Simulation summary

amorphous InGaZnO$_4$ quenched at 3 K/ps, O atom (neighbours Ga at 1.95 Å (which has 5 O), Zn at 2.00 Å (5 O), In at 2.15 Å (5 O), In at 2.37 Å (6 O)), defect-free, quenched sample 1, 1 eV broadening, energy scale calibrated to ZnO's measured peak
functional: r2SCAN with a full core hole
remark: not checked against measurements; a learned potential made the glass
O K-edge σ$_{abs}$ at peak 1 of 2: 1.03 Mb
O K-edge absorption cross section at the 2nd of 2 peaks: 0.80 Mb

amorphous SiO$_2$ with an OH coverage of 4.1 nm⁻², etch step (*O)2Si(OH)2 + HF(g) → (*O)2SiF(OH) + H2O(g) (HF replacing OH, with a neighbouring group of the surface as the proton's relay), at a site where one Si atom starts bonded to O at 1.60, O at 1.63, O at 1.64, O at 1.64 Å, 1.45 nm² cell
functional: RPBE//r2SCAN+rVV10
remark: not checked against measurements; one patch of a glass that a learned potential made; one site of one small amorphous model; the surface is metastable, as it has a lower form
E$_{ads}$ of the reactant prior to reaction (more negative = stronger binding): -0.46 eV
ΔE$_{rxn}$ (separated reactants → separated products): -0.24 eV
minimum ΔE$_{rxn}$ over the sites sampled (separated reactants → separated products): -0.41 eV
reaction energy to the adsorbed products, referenced to the separated reactants, excluding desorption: 0.17 eV